First-principles data

formula, symmetry, system, theory, remark, result
MoIrSi, Pnma, "neutral silicon vacancy defect, 24-site supercell", r2SCAN, -, mean outward relaxation of the nearest neighbours around the defect -0.148 angstrom; greatest distance moved by any host atom 0.280 angstrom
Ni12P5, P-1, "neutral nickel antisite on the phosphorus site (10-fold site), 34-site supercell", r2SCAN, -, mean outward relaxation of the nearest neighbours around the defect 0.060 angstrom; greatest distance moved by any host atom 0.452 angstrom
Sr3Bi2Se6, R-3m, "neutral Se vacancy (next to 6 Sr), 33-atom cell", r2SCAN+D3(BJ), -, mean outward relaxation of the nearest neighbours around the defect -0.003 angstrom; greatest distance moved by any host atom 0.034 angstrom
In5GaP3As3, Cm, "neutral indium vacancy defect (site 5 of 5), 36-site supercell", r2SCAN, -, mean outward relaxation of the nearest neighbours around the defect -0.190 angstrom; greatest distance moved by any host atom 0.255 angstrom
TiNbW4N6, Pmm2, "neutral tungsten vacancy defect (site 1 of 2), 48-site supercell", r2SCAN, -, mean outward relaxation of the nearest neighbours around the defect 0.066 angstrom; greatest distance moved by any host atom 0.125 angstrom
ScNb2Si2, P4/mbm, "neutral silicon vacancy defect, 30-site supercell", r2SCAN, -, mean outward relaxation of the nearest neighbours around the defect 0.006 angstrom; greatest distance moved by any host atom 0.076 angstrom
Mg3IrCu2, P-3m1, "neutral magnesium vacancy defect (next to 7 Cu, 1 Ir and 6 Mg), 48-site supercell", r2SCAN, doubtful: the result may have an error that comes from the set-up or the analysis, mean outward relaxation of the nearest neighbours around the defect -0.271 angstrom
BaMgPF, P4/nmm, "neutral phosphorus vacancy defect, 64-site supercell", r2SCAN, -, mean outward relaxation of the nearest neighbours around the defect -0.007 angstrom; greatest distance moved by any host atom 0.067 angstrom
Ni2Ge, P-62m, "neutral nickel vacancy defect (12-fold site), 27-site supercell", r2SCAN, -, mean outward relaxation of the nearest neighbours around the defect -0.042 angstrom; greatest distance moved by any host atom 0.117 angstrom
InGaSe2, P3m1, "neutral selenium vacancy defect (site 4 of 4), 32-site supercell", r2SCAN+D3(BJ), -, mean outward relaxation of the nearest neighbours around the defect -0.251 angstrom; greatest distance moved by any host atom 0.260 angstrom
In2Sb2SeTe5, Cm, "neutral Te vacancy (site 3 of 5), 30-atom cell", r2SCAN+D3(BJ), -, mean outward relaxation of the nearest neighbours around the defect -0.086 angstrom; greatest distance moved by any host atom 0.417 angstrom
CuIn2AsTe2, I-4m2, "neutral copper antisite on the indium site, 30-site supercell", r2SCAN, -, mean outward relaxation of the nearest neighbours around the defect -0.224 angstrom; greatest distance moved by any host atom 0.257 angstrom
Fe5Co3B4, Cm, "neutral cobalt vacancy defect (next to 4 B, 4 Co and 7 Fe), 36-site supercell", r2SCAN, -, mean outward relaxation of the nearest neighbours around the defect -0.040 angstrom; greatest distance moved by any host atom 0.148 angstrom
CrMn2Al, P4/mmm, "neutral manganese vacancy defect, 32-site supercell", PBEsol, doubtful, mean outward relaxation of the nearest neighbours around the defect -0.021 angstrom; greatest distance moved by any host atom 0.080 angstrom
HfTiInN, P-3m1, "neutral nitrogen vacancy defect (next to 6 Ti), 32-site supercell", r2SCAN, -, mean outward relaxation of the nearest neighbours around the defect 0.076 angstrom; greatest distance moved by any host atom 0.079 angstrom
YAu4Sn, P4/mmm, "neutral yttrium vacancy defect, 24-site supercell", r2SCAN, -, mean outward relaxation of the nearest neighbours around the defect -0.089 angstrom; greatest distance moved by any host atom 0.142 angstrom
HfPdAu2, Pmmn, "neutral hafnium antisite on the gold site, 32-site supercell", r2SCAN, -, mean outward relaxation of the nearest neighbours around the defect 0.004 angstrom; greatest distance moved by any host atom 0.176 angstrom
MgHf2Ga9, P4/mmm, "neutral gallium antisite on the hafnium site, 24-site supercell", PBEsol, -, mean outward relaxation of the nearest neighbours around the defect -0.012 angstrom; greatest distance moved by any host atom 0.081 angstrom
TiHf2NbC4, P2/m, "neutral niobium vacancy defect, 32-site supercell", r2SCAN, -, mean outward relaxation of the nearest neighbours around the defect 0.094 angstrom; greatest distance moved by any host atom 0.101 angstrom
Zr7C3N4, C2/m, "neutral zirconium vacancy defect (site 1 of 4), 42-site supercell", r2SCAN, -, mean outward relaxation of the nearest neighbours around the defect 0.134 angstrom; greatest distance moved by any host atom 0.150 angstrom
Hf2Cu3Ga, Fmmm, "neutral hafnium vacancy defect (next to 10 Cu, 2 Ga and 2 Hf), 36-site supercell", r2SCAN, -, mean outward relaxation of the nearest neighbours around the defect -0.046 angstrom; greatest distance moved by any host atom 0.397 angstrom
Mo2CrRuN4, P3m1, "neutral ruthenium vacancy defect, 32-site supercell", r2SCAN, -, mean outward relaxation of the nearest neighbours around the defect 0.006 angstrom; greatest distance moved by any host atom 0.147 angstrom
MgGaAlO4, C2/m, "neutral O vacancy (next to 3 Ga and 2 Mg), 42-atom cell", r2SCAN, -, mean outward relaxation of the nearest neighbours around the defect -0.018 angstrom; greatest distance moved by any host atom 0.262 angstrom
Ca2Pt6Si3, P31m, "neutral calcium vacancy defect, 33-site supercell", r2SCAN, -, mean outward relaxation of the nearest neighbours around the defect -0.032 angstrom; greatest distance moved by any host atom 0.108 angstrom